{"formula": "monoclinic ordered Si0.25Ge0.75O2", "sg": "P2", "xc": "DFT (PBEsol)", "energy of mixing ΔE_mix (reference states: GeO2 and SiO2, both in space group Pbcn) [meV per atom]": 11.19}